Simulation summary

According to DFT-PBEsol, MoZrSr₂O₆ (#123) has a ΔHf of -2.9 eV atom⁻¹.
According to PET-OMat-S (machine-learned potential), Fe₃Ti (#123) has an incompressibility of 147 GPa.